r2SCAN meta-GGA gives the Ag₂Au₄Ca(101) surface (I4/mmm, No. 139) (8.5 Å film) a work function of 4.62 eV.
DFT-LDA predicts that a neutral Zn-on-Ge antisite (Zn_Ge) in ZnCaGe (P6₃/mmc, No. 194) (24-atom cell, from the pure elements) (remark: doubtful: it includes the strain energy of another functional's geometry) has an E_form of 1.54 eV.
r2SCAN meta-GGA gives a (110)-oriented film of RuCrNbTa (about 11 Å thick, with Ti for the outermost Cr) a work function of 4.49 eV.
DFT (PBEsol) gives the (100) surface of Ti2VC3 (I4/mmm) (6.0 Å film) a γ_surf of 3.70 J/m2.